First-principles data

With r²SCAN, we obtain for Ta3N2 [R-3c] a volume of 12.3 Å³/atom.